DFT results

According to r²SCAN+rVV10, an O atom (bonded to Mo, and to Si of the surface) of intact adsorbed MoOCl4 on adsorbate-free CoSi2(111) cut to expose an intact Si-Co-Si sandwich layer (coverage 0.91 per nm²) (remark: partly dissociated, with a bond stretched by over 18%; at best metastable, as a reacted form is lower) has an internuclear distance of the oxygen-molybdenum bond of 1.90 Å, an oxygen–silicon bond distance to the surface of 1.66 Å and a perpendicular height above the outermost heavy atom of the adsorbate-free substrate of 1.6 Å.